DFT results

Formula  Space group  Case  Theory  Average frequency-normalised phonon broadening at room temperature at the r2SCAN level [%]  Fractional contribution of intermode tunnelling to κph at room temperature from the phonon Boltzmann equation in r2SCAN [%]
CaGd2Te4  C2/m  temperature: 300  Boltzmann equation in r2SCAN  1.4  2.78